Calculated properties

With HSE06, we obtain for an As dangling bond (backed by one Al, one Ga and one In) near the interface of Al2O3 on As-terminated In0.5Ga0.5As(001) (1.0 Å into the In0.5Ga0.5As from interface 2, the lower As-terminated (001) face of In0.5Ga0.5As against Al2O3, total charge 0, reaction: As-H + HCl → As-Cl + H2) (remark: one path at one site in one model; an end point may not be fully relaxed; the path dips below its end; not checked against measurements) an energy of the final configuration relative to an isolated uncharged passivated centre and one HCl molecule in vacuum of 0.95 eV.